Pr$_2$Mo$_2$C$_3$ in P2$_1$/c
functional: r²SCAN
electronic density of states at the Fermi level N(E$_F$): 0.36 per eV per atom